Formula  Space group  System  Functional  Result
Hf2ZrTiN4  P-1  S substituting for N (next to 3 Hf, 1 Ti and 2 Zr), 1 in 16  r2SCAN  density of states within about 0.4 eV of the Fermi level 0.366 states/eV per atom
MnFeNi2  P4/mmm  Cu substituting for Ni, 25% Cu  r2SCAN  density of states within about 0.4 eV of the Fermi level 0.595 states/eV per atom; spin polarisation near the Fermi level -53.60 %; net spin moment of the cell 15.53 μB; largest spin moment on one atom 3.701 μB
As$_2$LaPd$_2$  Fmmm  -  PBE  density of states within about 0.4 eV of the Fermi level 0.345 states/eV per atom
NbO$_3$Pb  Pm-3m  -  r2SCAN  density of states within about 0.4 eV of the Fermi level 0.402 states/eV per atom
TaNbAsP  Imm2  -  PBEsol  density of states within about 0.4 eV of the Fermi level 0.217 states/eV per atom
Ba$_2$Bi$_2$Hg  Ibam  -  PBE+D3  density of states within about 0.4 eV of the Fermi level 0.276 states/eV per atom
iridium oxide  P4$_2$/mnm  neutral carbon in an interstitial position, 24 atoms per supercell  PBE  density of states within about 0.4 eV of the Fermi level 0.492 states/eV per atom
A15 SbTa$_3$  -  neutral oxygen in an interstitial position, 32 atoms per supercell  PBE  density of states within about 0.4 eV of the Fermi level 0.485 states/eV per atom
CrHfN$_3$Zr  P3m1  -  LDA  density of states within about 0.4 eV of the Fermi level 0.352 states/eV per atom; spin polarisation near the Fermi level -6.47 %; largest spin moment on one atom 1.960 μB
N$_3$Nb$_2$Ta  Amm2  sulfur dopant on a nitrogen site (next to 2 Nb and 4 Ta), with 16.7% sulfur  MS2  density of states within about 0.4 eV of the Fermi level 0.188 states/eV per atom
CNNb$_2$  P-3m1  neutral carbon on the nitrogen site, 36-atom supercell at +2% (0001) epitaxial strain  WC  density of states within about 0.4 eV of the Fermi level 0.427 states/eV per atom
CdCu$_2$Zr  Fm-3m  palladium dopant on a copper site, site fraction 1/16  PBE  density of states within about 0.4 eV of the Fermi level 0.442 states/eV per atom
epsilon-Ag$_3$Sn  -  neutral tin on the silver site (site 1 of 2), 32 atoms per supercell  PBEsol  density of states within about 0.4 eV of the Fermi level 0.302 states/eV per atom
half-Heusler CuMgSn  -  -  r2SCAN  density of states within about 0.4 eV of the Fermi level 0.320 states/eV per atom
Ta2Nb4C3  P-3m1  -  PBEsol  density of states within about 0.4 eV of the Fermi level 0.428 states/eV per atom
HfNTi  Pmn2$_1$  -  PBEsol  density of states within about 0.4 eV of the Fermi level 0.500 states/eV per atom